DFT results

## PdNiIn (P4/nmm), on the lattice of PdNiGe
HSE06 results
theoretical band gap: 0.00 eV

## RbCaSbBr6 (P312)
HSE06 results
theoretical band gap: 3.87 eV

## Zr2CoSi2 (C2/m), -1% uniaxial strain along [100]
r2SCAN+SOC results
theoretical band gap: 0.00 eV

## LaYC4 (Cmmm)
HISS+SOC results
theoretical band gap: 0.00 eV

## BiInO3 (Pna2_1), +1.5% biaxial strain in the (010) plane
PBEsol results
theoretical band gap: 2.81 eV

## In2AlNAs2 (Cm)
HSE06 results
theoretical band gap: 0.00 eV

## PS2 (P2_1)
DD-RSH-CAM+SOC results
theoretical band gap: 2.76 eV

## HfSn3S8 (R-3m)
DD-r2SCANH results
theoretical band gap: 1.89 eV

## Sr4HfGe3O12 (P-1)
GW (G0W0 from HSE06) results
theoretical band gap: 4.97 eV

## chalcopyrite CuBSe2 (I-42d), -4.5% uniaxial strain along [001]
HSE06 results
theoretical band gap: 2.13 eV

## NaIn3P2Te2 (P-4m2)
HSE06 results
theoretical band gap: 1.14 eV

## NiPtAl2 (Fm-3m), on the lattice of NiCuAl2
rSCAN results
theoretical band gap: 0.00 eV

## Ba2ZnIn (Fm-3m)
r2SCAN+D4 results
theoretical band gap: 0.00 eV

## MgSe (P4_2/mnm)
HSE06 results
theoretical band gap: 3.63 eV
measured: MgSe (zinc blende, F-43m): band gap = 4.05 eV (300 K)

## wurtzite BeSe (P6_3mc)
MVS results
theoretical band gap: 3.96 eV
measured: BeSe (adamantine, F-43m): band gap = 4.3 eV (300 K)

## Zn3SSeTe (Cm), +2.25% shear strain between [001] and [010]
r2SCANh results
theoretical band gap: 2.20 eV

## RhNi2Ag3 (P4/mmm)
HISS results
theoretical band gap: 0.00 eV

## Hf2Ti2C3 (I4/mmm)
HSE06 results
theoretical band gap: 0.00 eV

## Ba2LaRuO6 (R-3), +1.5% biaxial strain in the (0001) plane, other dimensions held
HISS results
remark: not the ground state
theoretical band gap: 3.24 eV

## Ni2B (I4/mcm), at 8 GPa
optB88-vdW results
theoretical band gap: 0.00 eV
measured: Ni2B (I4/mcm) at ambient pressure: band gap = 0 eV (metallic, no gap)

## LuTaSe4 (P2/c), -2% uniaxial strain along [010]
HSE06 results
theoretical band gap: 1.17 eV

## Sr2MnPbTe4 (P2/m)
HSE06 results
theoretical band gap: 2.12 eV

## Rb2CaMgAs2 (P-4m2)
HSE06 results
theoretical band gap: 1.79 eV

## rutile SnO2, -3.6% biaxial strain in the (100) plane
r2SCAN0 results
theoretical band gap: 4.89 eV
measured: unstrained SnO2 (P42/mnm): band gap = 3.5 eV (approximate)